First-principles data

hexagonal BaAl2O4 (barium aluminum oxide) (P6322), biaxially strained by +2.4% in the (0001) plane
functional: HSE
computed smallest direct gap: 5.526 eV
energy relative to the unstrained cell: 9.390 meV/atom
mean in-plane stress, positive in tension: 4.308 GPa
experiment: unstrained BaAl2O4 (P63): band gap = 5.8 eV (approximate)

tetragonal CdGeAs2 (I-42d), lattice parameters set to CdGeP2 values
functional: HSE
computed smallest direct gap: 1.249 eV
experiment: unstrained CdGeAs2 (I-42d): band gap = 0.53 eV (0 K)